{"formula": "IrCu₂AgCl₈", "sg": "P1̄", "xc": "r2SCAN+U", "states at the Fermi level per eV per atom of its element (Ag 4d)": 0.66, "states at the Fermi level per eV per atom of its element (Cu 3d)": 0.55, "states at the Fermi level per eV per atom of its element (Ir 5d)": 1.43, "states at the Fermi level per eV per atom of its element (Cl 3p)": 0.36}
{"formula": "RaBrCl", "sg": "Pnma", "xc": "r2SCAN+rVV10", "energy above hull [meV/atom]": 0.0, "cohesive energy [eV/atom]": 4.27, "density [g/cm³]": 5.70, "formation energy with spin-orbit coupling [eV/atom]": -2.772}
{"formula": "Co₂MgSc₂", "sg": "Immm", "xc": "r²SCAN", "plasma frequency [eV]": 2.28, "rms Fermi velocity [×10⁵ m/s]": 2.73, "resistivity times mean free path [×10⁻¹⁶ Ω m²]": 28.6, "lowest plasma frequency [eV]": 1.84, "highest plasma frequency [eV]": 2.58, "resistivity times mean free path along best axis [×10⁻¹⁶ Ω m²]": 24.1}
{"formula": "Zn₁₁AuZr", "sg": "C2/m", "xc": "r²SCAN", "mean Bader charge (Zr) [e]": 1.46, "mean Bader charge (Au) [e]": -1.08, "mean Bader charge (Zn) [e]": -0.04}
{"formula": "K₂InSi₄O₁₁H", "sg": "P2₁/m", "xc": "r²SCAN", "nearest neighbours (H–O) [Å]": 0.97, "nearest neighbours (Si–O) [Å]": 1.57, "nearest neighbours (In–O) [Å]": 2.12, "nearest neighbours (K–O) [Å]": 2.73}
{"formula": "RuFeZr₂", "sg": "P4/mmm", "xc": "r²SCAN", "formation energy [eV per atom]": -0.38}
{"formula": "MnSbO₄", "sg": "Pnc2", "xc": "r2SCAN+U", "electron density of states mass [m_e]": 4.1, "effective density of conduction states at 300 K [per cm³]": 2.1e+20, "distance to the next conduction band of its spin [eV]": 1.38, "hole mass [m_e]": 6.3, "hole density of states mass [m_e]": 4.7, "effective density of valence states at 300 K [per cm³]": 2.6e+20}
{"formula": "Al₅S₈", "sg": "F4̄3m", "xc": "r²SCAN", "formation energy [eV per atom]": -1.12}
{"formula": "BiNdNa₂S₄", "sg": "P2/m", "xc": "r2SCAN shifted to the HSE06 gap", "refractive index at 589 nm (nearly perpendicular to the ab plane)": 2.59, "refractive index at 589 nm (at 4° from a)": 2.81, "refractive index at 589 nm (along b)": 2.85}
{"formula": "Hf3TaZn2", "sg": "P4/mmm", "xc": "r²SCAN", "shear modulus [GPa]": 44.3, "Young's modulus [GPa]": 119, "Poisson ratio": 0.35, "density [g/cm³]": 12.6, "hydrostatic bulk modulus [GPa]": 130, "universal anisotropy index": 4.4}
{"formula": "MnNiCuO₄", "sg": "Imma", "xc": "r2SCAN+U", "quadrupole coupling size (Ni) [MHz]": 10.6, "highest NQR line (Ni) [MHz]": 5.40, "field gradient Vzz (Mn) [×10²¹ V/m²]": -2.98, "field gradient's asymmetry (Mn)": 0.38, "quadrupole coupling size (Mn) [MHz]": 23.8, "highest NQR line (Mn) [MHz]": 6.94}
{"formula": "V2Co3Ni3", "sg": "Pmmm", "xc": "r²SCAN", "width of hyperbolic range [eV]": 0.00, "mean interband ε2 from 800 to 2500 nm": 51}